Computed values

Q: What does DFT (LDA) give for (P, Li) co-doped rutile TiO2 with 3 P and 1 Li on Ti sites in 16 formula units (lowest arrangement found, stress-free, space group P1, the ideal rutile cell's axes a ≤ b, single domain at 0 K and fixed strain) (remark: the same calculation in r2SCAN+rVV10 missed its lab check; the rutile cell can't hold a distortion that may lower it; the cell is polar, so this may be a frozen ferroelectric's response; undoped rutile TiO2 comes out much too soft)?
A: The minimum principal static relative permittivity is 36.9, the intermediate principal static dielectric constant is 50.8 and the largest principal zero-frequency dielectric constant is 53.8.

Q: What does HSE06 ΔSCF on r²SCAN geometries give for substitutional Mo in diamond (carbon) (charge +2, atom: C with 4 C at 1.53 to 1.62 Å and 1 Mo at 2.17 Å, 2.2 Å from the defect) (remark: such values missed their lab check; one k-point can split like atoms by about 0.3 eV)?
A: The C 1s core-level binding energy shift from the defect-free crystal is 2.53 eV.

Task: estimate the DD-RSH-CAM + a hydrogenic model with r²SCAN's band mass result for P incorporated on the Pb sublattice in rock-salt lead(II) selenide (space group Fm-3m, no. 225) (remark: spin-orbit coupling matters here, and is left out; this method missed its lab check).
Answer: ε(+/0) − Ev 0.54 eV and Ec − ε(+/0) 0.00 eV

Q: What does DFT-HSE06 give for Rh on Si's site in 3C-SiC (space group F-43m) (net spin 1 μB at charge 0 and 2 μB at charge -1) (remark: the carrier changes its orbital on the way; such barriers missed their lab check, and real ones can be far lower)?
A: The classical barrier for electron capture at charge state 0 (configuration-coordinate diagram) is 0.05 eV and the Marcus-theory energy barrier to electron capture, initial charge 0 is 0.05 eV.

Task: estimate the RPBE on rescaled rev-vdW-DF2 geometries result for As substituted for one Ta atom 3.3 Å beneath the N-terminated (10-11) surface of ε-TaN (remark: the same calculation in rev-vdW-DF2 missed its lab check on pure metals).
Answer: As-on-Ta defect formation energy E_f (chemical potentials: gas-phase AsH3 − 3/2 H2 for As, elemental solid for Ta) 3.93 eV

Task: estimate the LAK on r²SCAN geometries result for an O atom (bonded to 1 In and 2 Ga; 1.83 Å from the defect) at an O vacancy holding two H (charge +2; as one H on metal and a hydroxyl; the missing O was bonded to 3 Ga; nearest metals Ga at 2.0 Å, Ga at 2.1 Å, Ga at 2.3 Å, Ga at 2.8 Å and Ga at 3.1 Å) in non-crystalline In-Ga oxide of metal composition In:Ga = 1:2 (remark: such values missed their lab check; a learned potential made the glass).
Answer: NQCC C_Q for ¹⁷O -4.12 MHz

Q: What does ωB97M-V/C-PCM//B3LYP-D4 give for the aqueous cleavage of the Si-B bond of SiH2(OH)-BH3⁻ (a cluster model of boron-doped silicon) by HF with H3O⁺ (3 further explicit waters, etchant at 1 mol/L, its parts already together, direct path with no adduct) (remark: this method missed its lab check)?
A: The largest free energy barrier at 25 °C measured from the reactants or any preceding minimum is 61.4 kJ/mol and the log10(k_Eyring/s⁻¹) per bond at 25 °C with 1 mol/L pre-associated etchant is 2.0.

Task: estimate the PBEsol at r²SCAN's lattice result for a Ga antisite on the As site neighboring N incorporated on the As sublattice in zinc-blende gallium(III) arsenide (space group F-43m, no. 216) (charge 0, Cs symmetry, local vibrational mode: the highest of 3) (remark: the ground state's spin is unsure; another spin is lower in r2SCAN).
Answer: ω_harm (64-site cell, 1 k-point) 454 cm-1

Task: estimate the DFT-HSE06 result for Be incorporated on the Si sublattice in HfSiO4 (hafnium orthosilicate) (space group I41/amd, no. 141) (remark: this charge state isn't settled).
Answer: nearest-neighbor Be-O distance (charge state +2) 1.43 angstrom, beryllium displacement from the lattice site in the +2 charge state 0.43 angstrom, nearest-neighbor Be-O distance (charge state +1) 1.46 angstrom, beryllium displacement from the lattice site in the +1 charge state 0.44 angstrom, nearest-neighbor Be-O distance (charge state 0) 1.57 angstrom and beryllium displacement from the lattice site in the 0 charge state 0.19 angstrom

Q: What does r²SCAN molecular dynamics give for the recoil ejection of N from the surface of N/Cu(111) at a coverage of 4.6 atoms/nm² (kick along the outward normal to the N atom, which has 4 N-Cu bonds to the surface and lies 0.03 Å below the highest atom, 0.66 nm² cell at 0 K, one trajectory after a recoil of 5.551 eV)?
A: The potential energy change at 6.31 fs is 0.88 eV, the potential energy change at 13.8 fs is 2.82 eV, the potential energy change at 24.16 fs is 4.00 eV, the potential energy change at 35.41 fs is 4.40 eV, the potential energy change at 51.41 fs is 4.65 eV and the potential energy change at 71.06 fs is 4.80 eV.

Q: What does r²SCAN+rVV10 give for the reaction O-AlMeCl* + H2O → O-AlCl(OH)* + CH4 (co-reactant's ligand exchange; following O-H* + AlMe2Cl → O-AlMeCl* + CH4; the grafted Al is bonded to one O and one OH of the surface) on hydroxylated h-La2O3(0001) with 10.0 OH/nm² (1.20 nm² cell) (remark: this method missed its lab check on barriers; a higher saddle may lie on the way; the barrier may be largely the molecule's release from another site; the saddle covers only a later part of the step; the saddle covers only part of the step)?
A: The barrier for the back reaction of the adsorbed products is 2.03 eV.

Q: What does DFT-PBEsol give for the band of the wag of H bonded to two B (mixed with the bend of BH bonded to B and Si; wag of BH2 bonded to B; the higher in wavenumber of 2 such; one mode per cell) at the reacting site after the step Si-H* + B2H6 → Si-B2H5* + H2 on Si(100)-(2×1):H with one H bonded to each Si of every dimer (1.2 nm² cell) (remark: not checked against measurements; the product may have lower forms; rough, from few k-points)?
A: The IIR per cell (in-plane, x + y) is 15 km/mol.

Task: estimate the binary-encounter-Bethe (BEB) theory on G0W0 levels//ωB97X-D3(BJ) result for gaseous Al(acac)2 (name: bis(acetylacetonato)aluminium) (remark: not checked against measurements).
Answer: electron-impact TICS at 50 eV 32.6 Å², electron-impact TICS at 70 eV 34.9 Å², electron-impact TICS at 100 eV 34.3 Å², electron-impact TICS at 200 eV 27.6 Å², electron-impact TICS at 500 eV 16.4 Å² and electron-impact TICS at 1000 eV 10.0 Å²

Q: What does r²SCAN ΔSCF on HSE06 geometries give for an O atom (bonded to 1 H at 1.00 Å, 1 Zn at 1.99 Å and 1 In at 2.08 Å; bonded to the added H; 2.1 Å into the amorphous InGaZn4O7 from the interface) at N on O's site with added H (charge +6; 4.0 Å into the amorphous InGaZn4O7 from the interface) in a stack of amorphous InGaZn4O7 capped with amorphous HfO2 (remark: atoms' shifts narrowly missed their lab check; one small model of the interface; includes a wider rearrangement of the stack; an unsure alignment; atoms move off their sites)?
A: The O 1s binding energy shift with respect to the same atom without the defect is 1.85 eV.

Q: What does ωB97M-V/C-PCM//B3LYP-D4 give for the combined attack of H3PO4 and H3O⁺ on a Si(OH)2F-OSiH3 cluster representing SiO2 with Si–O bond rupture in aqueous medium (3 further explicit waters, etchant at 1 mol/L, its parts already together, an alternative to the lowest path found, associative path) (remark: this method missed its lab check)?
A: The largest free energy barrier at 25 °C measured from the reactants or any preceding minimum is 92.0 kJ/mol.

Task: estimate the DFT-PBEsol result for Pd/W(100) (single adatom) (remark: the same calculation in r2SCAN+rVV10 missed its lab check on barriers).
Answer: activation energy for adatom hopping along the easiest direction 0.790 eV and activation energy for adatom hopping in the second easiest direction 0.896 eV